formula  space group  case  theory  remark  result
HfMgZn11  P-1  Cd-for-Zn substitution (site 5 of 7), 1 out of 22  GGA-PBEsol  -  DOS within ~0.4 eV of E_F 0.236 states/eV per atom
(10-10) CaO3Sr2 surface  P-3m1  6.1 Å slab  r²SCAN  -  electron affinity 1.83 eV
(10-10) Pd3PtTe8 surface  P-3m1  3.5 Å slab  GGA-PBEsol  -  electron affinity 4.39 eV
ZrPtNi4  F-43m  -  r²SCAN  -  mean atomic volume 12.7 Å^3/atom
ordered HfTa0.25Nb0.75N2  Pm  -  r²SCAN  -  DOS within ~0.4 eV of E_F 0.249 states/eV per atom
(001) Br4HgTl2 surface  C2/m  22.2 Å slab  BEEF-vdW  -  electron affinity 3.88 eV
Zr2InAl  I4/mmm  Fe substituting for Al, 1 in 8  HSEsol  -  DOS within ~0.4 eV of E_F 0.547 states/eV per atom; spin polarization near the Fermi level -0.39 %; largest single-site spin moment (m_max) 3.185 μB
Fe5NiPdPt  Pmm2  neutral vacancy on the Ni sublattice, pure-element reservoirs, 32-atom supercell  r²SCAN  -  ΔE_f 1.69 eV
NaCNS  Pnma  -  HSE12s  -  calculated maximum bandgap in the neighbourhood of the Fermi energy 5.415 eV; calculated energy gap between occupied and unoccupied states 5.415 eV
(100) Al3Ir surface  P4_2/mnm  13.1 Å slab  HSE  -  calculated band gap 0.00 eV
Co2FeGa2HfIr2  P-4m2  neutral Hf-on-Ir antisite defect, pure-element reservoirs, 32-atom supercell  r²SCAN  doubtful: it includes the strain energy of another functional's geometry  ΔE_f 2.51 eV
TiNb2Mo3  Cmm2  (100) surface, 9.5 Å film  GGA-PBEsol  -  DOS within ~0.2 eV of E_F 1.081 states/eV per atom
(111) In3Sn surface  Pm-3m  5.4 Å slab  HSE  doubtful  WF 4.06 eV
(110) C2CrTa surface  P4/mmm  8.6 Å slab  r²SCAN+SOC  doubtful  net magnetization 0.58 μB per atom
CoPtNi3Cu2Al7  Amm2  -  LDA  -  DOS within ~0.4 eV of E_F 0.341 states/eV per atom
ScInAl  P-6m2  (11-20) surface, 7.0 Å film  N12-SX  doubtful  DOS within ~0.2 eV of E_F 0.438 states/eV per atom